DFT (r2SCAN) predicts that the O interstitial (Oᵢ) in A15 Ta₃Sb has a binding energy (BE) of one additional O atom of 2.17 eV, a ΔV on adding one O atom of 11.3 Å³ and a total magnetic moment of the cell with one extra O atom relative to the pristine cell of 0.00 μ_B.
r2SCAN+rVV10 predicts that cadmium indium selenide (Cd₁₃In₂Se₁₆) (I-42m) has an E_form of -0.70 eV atom⁻¹.
r2SCAN+rVV10 predicts that Zn₂Sb(BO₃)₃ (C2/c) has an E_form of -2.12 eV atom⁻¹.
r2SCAN+rVV10 gives Nb₃SiSe₆ (Pnma) a mass density of 5.97 g/cm³, a decomposition energy (negative if stable) of -14 meV atom⁻¹, a cohesion energy of 5.08 eV atom⁻¹ and a total DOS at the Fermi energy of 0.33 per eV per atom.